First-principles data

Compound & Functional & Trap depth E$_{t}$ for the first electron [eV] & E$_{rel}$ (first electron) [eV] & Correlation energy (U) [eV] \\
\hline
fourfold-coordinated vacancy adjacent to Ti and Sr in HfO$_{2}$ at Δμ(O) = −3 eV & r2SCAN (Freysoldt) & 1.38 & 0.974 & 0.678 \\